{"compound": "Ir2Pt", "space_group": "P-3m1", "method": "DFT-PBEsol", "electronic DOS in a window of about ±0.4 eV centered on the Fermi energy [states/eV per atom]": 1.159}
{"compound": "(11-20)-oriented BaO6RuV surface", "space_group": "P312", "system": "7.7 Å thick film", "method": "CHGNet 0.3.0 (machine-learned potential)", "remark": "not the ground state", "γ_surf [J m⁻²]": 0.24}
{"compound": "(11-20)-oriented LiPSr surface", "space_group": "P6_3/mmc", "system": "8.7 Å thick film", "method": "TASK", "E_vac − E_VBM [eV]": 3.05}
{"compound": "AlGa5InSb7", "space_group": "Cm", "system": "neutral Ga-site vacancy (VGa) (site 3 of 5), 42-site supercell", "method": "DFT-PBEsol", "remark": "doubtful: the moment doesn't fit the electron count, so bands are partly filled on this k-mesh", "net spin magnetisation per cell [μ_B]": 0.676, "highest spin moment of any atom [μ_B]": 0.071}
{"compound": "(100)-oriented AlNbO4 surface", "space_group": "I4_1md", "system": "9.7 Å thick film", "method": "DFT-r2SCAN", "calculated band gap [eV]": 2.25}
{"compound": "Ag3Cu3Sb2Sn2", "space_group": "Pm", "method": "PET-OMat-S (machine-learned potential)", "bulk modulus K [GPa]": 72}
{"compound": "(100)-oriented FeMn4Ni5 surface", "space_group": "C2/m", "system": "11.5 Å thick film", "method": "DFT-PBEsol", "γ_surf [J m⁻²]": 2.25}
{"compound": "AsGa3Pt4Sr2", "space_group": "C222", "system": "neutral Pt interstitial (Pt_i), 30-site supercell", "method": "r2SCAN+SOC", "electronic DOS in a window of about ±0.4 eV centered on the Fermi energy [states/eV per atom]": 0.373}
{"compound": "alpha-B2CaH8", "space_group": "Fddd", "method": "evGW@r2SCAN", "calculated largest eigenvalue gap in the neighborhood of the Fermi level [eV]": 9.519, "calculated energy separation between the highest filled and lowest empty states [eV]": 9.519}
{"compound": "(101)-oriented CoCuSn4 surface", "space_group": "P4/mmm", "system": "3.6 Å thick film", "method": "DFT-PBEsol", "γ_surf [J m⁻²]": 0.74}
{"compound": "AlRbS2", "space_group": "C2", "system": "neutral S-site vacancy (VS) (4-fold site), 32-site supercell", "method": "DFT-HSE06", "calculated largest eigenvalue gap in the neighborhood of the Fermi level [eV]": 3.116, "calculated energy separation between the highest filled and lowest empty states [eV]": 3.116}
{"compound": "BGa2P3", "space_group": "P3m1", "method": "DFT-PBEsol", "bulk modulus K [GPa]": 100}